{"compound": "Si: the Si(001) surface with 3 F added, structure bff589", "method": "PBEsol", "energy change from the start [eV]": -1.06}